Formula, Symmetry, Case, Method, Remark, Result
CdMn2Br6, C2/m, -, r2SCAN+rVV10, -, largest local magnetic moment (spin contribution) 4.519 Bohr magnetons
Zr4Ir4Cu4Al3Ga, P-43m, -, r²SCAN, -, average volume per atom 16 Å³ per atom
La2NiAl4Ge2, I4/mmm, "(101) surface plane, 16.6 Å thick", vdW-DF3-opt1, -, density of electronic states g(E) within roughly 0.2 eV on either side of the Fermi level 0.464 states/eV per atom
Ni2AgSn, -, "(100) surface slab, approximately 9 Å in thickness, {0001}-oriented in the parent hexagonal frame, germanium in place of the outermost tin", HSE06, -, WF 4.6 eV
Ag3Cu2, P4mm, "(110) surface plane, 6.1 Å thick", r²SCAN, doubtful, density of electronic states g(E) within roughly 0.2 eV on either side of the Fermi level 0.244 states/eV per atom
Pb2ZnReO6, I4/m, -, r²SCAN, -, density of electronic states g(E) within roughly 0.4 eV on either side of the Fermi level 0.286 states/eV per atom; spin polarization near EF 82.82 %; largest local magnetic moment (spin contribution) 0.850 Bohr magnetons
In3GaSe3S, -, "substitutional zinc impurity at the gallium site (next to 1 In, 1 S and 2 Se) in a sheet, substituted fraction x = 1/4", HISS, -, electron affinity χ 5.4 eV
CuGa2AsSe2, Cmc21, "(010) surface plane, 10.3 Å thick", HSE06, -, calculated band gap 1.6 eV
Hf5Fe4Pd, P4/mmm, -, HSE06, doubtful, density of electronic states g(E) within roughly 0.2 eV on either side of the Fermi level 0.197 states/eV per atom
HgZnS2, Pm, "neutral S vacancy (site 5 of 6), 24-atom cell", HSE06, -, calculated largest spacing between adjacent energy levels near the Fermi level 1.360 eV; calculated gap between the highest occupied and lowest unoccupied levels 1.360 eV
Sc4InBiN2, P-6m2, -, PBEsol, -, average volume per atom 17 Å³ per atom
NbRh2Al, -, "(110) film, about 8 Å thick, with Cd for the outermost Al", r²SCAN, -, calculated band gap 0.0 eV
IrSb, P63/mmc, "(11-20) surface plane, 6.0 Å thick", r2SCAN+SOC, doubtful: it includes the strain energy of another functional's geometry, surface energy 1.3 J m⁻²
K2CdGeO4, I-4, "(100) surface, 11.8 Å film", PBEsol, -, IP 5.6 eV
KScO2, P63/mmc, -, r²SCAN, -, length of lattice vector a 3.211 Å; cell length c 12.21 Å
SrNiSiN, P4/nmm, "(100) surface plane, 7.5 Å thick", PBEsol, -, density of electronic states g(E) within roughly 0.2 eV on either side of the Fermi level 0.287 states/eV per atom
ZrTiSe4, P2/m, "substitutional gallium impurity at the titanium site, substituted fraction x = 1/4", r²SCAN, doubtful: it includes the strain energy of another functional's geometry, substitutional energy 3.3 eV
FeWO4Cl, P4/nmm, -, r2SCAN+rVV10+SOC, not the ground state, largest local magnetic moment (spin contribution) 4.081 Bohr magnetons; maximum absolute site-resolved orbital moment m_orb 0.005 Bohr magnetons
NiSbAs, Pmn21, "neutral antimony-on-nickel antisite, 24-atom cell, chemical potentials of the pure elements", r²SCAN, -, defect formation energy 2.3 eV
CsK3H4S2Se2, P1, -, MS-B86bl, -, hole conductivity effective mass (directional harmonic mean) 1.431 m₀; enthalpy of mixing ΔH_mix from the P-1 end members Cs2H2SSe and K2H2SSe 11.35 meV per atom
NaLi2LaP2, P-3m1, "(11-20) surface, 4.3 Å film", MS0, -, electron affinity χ 2.1 eV
Ra2LuMoO6, Fm-3m, "(110) surface plane, 8.9 Å thick", r2SCAN+D3(BJ), -, density of electronic states g(E) within roughly 0.2 eV on either side of the Fermi level 0.493 states/eV per atom
YbAuIn2, Cmcm, "(001) surface plane, 3.8 Å thick", r²SCAN, doubtful: it includes the strain energy of another functional's geometry, surface energy 1.0 J m⁻²
Ga2TeS, -, "neutral Ga vacancy (next to 1 Ga, 2 S and 1 Te) in a sheet, 32-atom cell", PBEsol, -, calculated largest spacing between adjacent energy levels near the Fermi level 1.401 eV; calculated gap between the highest occupied and lowest unoccupied levels 0.000 eV
HfNi2Cu, I4/mmm, -, r²SCAN, -, E_form -0.3 eV atom⁻¹
UBN, Cmcm, "(100) surface plane, 5.3 Å thick", PBEsol, -, density of electronic states g(E) within roughly 0.2 eV on either side of the Fermi level 1.613 states/eV per atom
Zr2Sn3S5Se5, Cm, "free-standing 2D crystal, 1L", rVV10, -, IP 6.1 eV
YSeF, P4/nmm, -, HSE06, -, calculated direct band gap 1.806 eV; hole conductivity effective mass (directional harmonic mean) 0.427 m₀
ZnAlGaSe4, Imma, -, GAM, -, average volume per atom 23 Å³ per atom
Ni2AuIn4, -, "(10-11) surface slab, ~7 Å thick, indexed on the ordered crystal's axes, outermost In replaced by Bi", SOGGA, -, WF 4.1 eV
PdAg3, P63/mmc, "substitutional platinum impurity at the silver site, substituted fraction x = 1/18", PBEsol, -, substitutional energy 0.2 eV
Co3GaAl2, P4/mmm, -, HSE06, doubtful: it includes the strain energy of another functional's geometry, E_form -0.3 eV atom⁻¹